{"formula": "Ga3AlP4", "sg": "P-43m", "case": "Au on Al's site, an ordered alloy", "xc": "DFT-r2SCAN", "remark": "this charge state isn't settled", "dNN(Au–P) at q = +1 [Å]": 2.36, "Au displacement from the ideal lattice site, charge state +1 [Å]": 0.16, "dNN(Au–P) at q = 0 [Å]": 2.38, "Au displacement from the ideal lattice site, charge state 0 [Å]": 0.14}